Computed values

| formula | space group | system | functional | remark | result |
|---|---|---|---|---|---|
| CdAlSbS | R3m | - | hybrid DFT (HSE06) | - | cell length a 4.284 angstrom; unit-cell edge length c 20.65 angstrom; mass per unit volume 4.451 g/cc; average nearest-neighbour interatomic distance 2.463 angstrom; minimum interatomic distance 2.291 angstrom |
| hexagonal cuprous phosphide | - | neutral vacancy on the copper sublattice (site 3 of 4), 24-atom cell, P-rich | DFT (r2SCAN) | - | formation enthalpy -0.39 eV |
| (11-20) Y5N surface | R-3m | 6.9 Å film | HSEsol | doubtful: it includes the strain energy of another functional's geometry | surface formation energy 1.25 J/m^2 |
| LaYSi2O7 | C2 | - | mBJ | doubtful | hole conductivity effective mass (directional harmonic mean) 2.977 m_e |
| Cd2OTe | I-42d | - | revTPSS | - | calculated bandgap energy 0.00 eV |
| (11-20) KHBr2 surface | P6_3/mmc | 5.1 Å film | vdW-DF-cx | - | conduction band minimum below the vacuum level 1.37 eV |
| (100) RuAsSe surface | P2_1 | 11.2 Å film | r²SCAN+rVV10 | - | surface formation energy 1.20 J/m^2 |
| TiMnFe4 | F-43m | scandium at the titanium position, 1 in 4 | DFT (PBEsol) | - | substitutional energy 0.39 eV |
| Ga4Al2P5As | P3m1 | Sn substituting for Al (next to 3 As and 1 P), 1 in 6 | hybrid DFT (HSE06) | - | calculated maximum gap around the Fermi energy 1.931 eV; calculated occupied-unoccupied gap 0.000 eV |
| (100) Zn5S2SeTe2 surface | I-4m2 | 4.0 Å film | DFT (PBEsol) | - | surface formation energy 0.32 J/m^2 |
| (101) InGaTe2 surface | I4/mcm | 7.8 Å film | hybrid DFT (HSE06) | - | calculated lowest direct bandgap 0.982 eV |
| LaFeO3 | Pnma | S substituting for O (5-fold site), 1 in 24 | DFT (PBEsol) | - | density of states within about 0.4 eV of the Fermi energy 0.526 states/eV per atom; spin polarisation near the Fermi level -65.63 %; largest on-site spin moment 3.104 Bohr magnetons |
| Cr2GaN | R3m | - | DFT (r2SCAN) | - | magnetization M 1.06 Bohr magnetons per atom |
| LaNiP | P6_3/mmc | zinc at the nickel position, 1 in 12 | DFT (r2SCAN) | - | density of states within about 0.4 eV of the Fermi energy 0.539 states/eV per atom |
| La2Ir | P-3m1 | - | vdW-DF | - | cell volume per atom 35.2 Å3/atom |
| V7Rh | Im-3m | - | hybrid DFT (HSE06) | - | density of states within about 0.4 eV of the Fermi energy 0.924 states/eV per atom |